Computed values

crystal  space group  case  functional  remark  result
LaZn3Si  P4mm, #99  -  GGA-PBEsol  -  elastic constant C33 151.6 GPa; elastic constant C44 74.37 GPa; Drude plasma energy (mean over directions) 4.179 eV; Drude plasma energy (in the basal plane) 4.146 eV; Drude plasma energy (along c) 4.245 eV; resistivity times mean free path, ρλ (mean over directions) 18.46 10⁻¹⁶ Ω m²
Sr2IrRuFe2Pb4  C222, #21  -  GGA-PBEsol  -  lowest optical phonon at the zone centre (negative if imaginary) -52.91 cm⁻¹
Mg2CdSe2Te  Cmc21, #36  uniaxial [100] strain of -3%  PET-OMat-S (machine-learned potential)  -  energy relative to the unstrained cell 3.698 meV/atom; uniaxial stress, positive in tension -1.309 GPa
Y6P3TeS2  C2/m, #12  +1.12% [100]/[010] shear strain  r²SCAN  -  lowest optical phonon at the zone centre (negative if imaginary) 98.37 cm⁻¹
KAuO2  Cmcm, #63  -  r²SCAN  -  longest distance from O to its first shell of neighbours 2.010 Å
BaCa2SeO6  R-3, #148  +1% (0001) biaxial strain  GGA-PBEsol  -  volume 14.3 Å³ per atom
CdPb3Ga4O10  P1, #1  -  CAM-B3LYP  -  calculated band gap 6.26 eV
Ta3Nb4  I4/mmm, #139  -0.75% (110) biaxial strain  r²SCAN  -  lattice constant a 3.309 Å; lattice constant c 22.92 Å; density 12.10 g/cm³; mean distance to the nearest neighbour 2.836 Å; shortest distance from Nb to its first shell of neighbours 2.829 Å; longest distance from Nb to its first shell of neighbours 2.878 Å
HfTi2WN4  Pmm2, #25  -  HSE  -  density of states within about 0.2 eV of the Fermi level 0.279 states/eV per atom
Li2Mg2TlGaO6  C2  -  GGA-PBEsol  -  static dielectric constant 20.9
In5Ga2As3Bi4  R3m, #160  -  r²SCAN  -  formation energy -0.14 eV per atom
Cd2Hg2SeS2Te  Pm  +1% uniaxial strain along [010]  r²SCAN  -  energy relative to the unstrained cell 0.382 meV/atom; uniaxial stress, positive in tension 0.425 GPa
Ca2AlSi3  Imm2, #44  -  r²SCAN  -  formation energy -0.42 eV per atom
TaInS2  P-6m2, #187  -  GGA-PBEsol  doubtful: two programs disagree under PBEsol  phonon-limited resistivity at 300 K 38.8 μΩ cm
Al2SSe2  C2/m  -  r²SCAN  -  volume 20.4 Å³ per atom
Ta5Pt2  I4/mmm  -  SOGGA  -  volume 16.9 Å³ per atom
TaAuCuZn  F-43m, #216  -  WC  -  volume 15.2 Å³ per atom
PbO  Pnma, #62  -  r2SCAN+rVV10  without LO-TO splitting  highest zone-center phonon 533 cm⁻¹
CuCN  R3m, #160  -  HSE06+D3  -  calculated smallest direct gap 4.412 eV
ordered Mg0.8Zn0.2O  R-3m, #166  pressure: 12 GPa  DD-PBE0  -  calculated band gap 7.04 eV
BaGa2O4  I41/a, #88  -  HISS+SOC  -  lowest optical phonon at the zone centre (negative if imaginary) -87.53 cm⁻¹
NaGeCl3  R3c, #161  +1.5% (0001) biaxial strain  r²SCAN  -  strain normal to the (0001) plane -1.276 %
Sr4SbBiO  I4mm  -  PET-MAD-S 1.6 (machine-learned potential)  -  elastic constant C44 24.65 GPa; Poisson's ratio (Hill average) 0.201; longitudinal speed of sound in a polycrystal 3.720 km/s; transverse speed of sound in a polycrystal 2.275 km/s; elastic Debye temperature 237.3 K
beta-SrCN2  -  -  HSE06+BSE  -  binding energy of the lowest direct exciton 1.331 eV; refractive index at 589 nm with excitons 1.925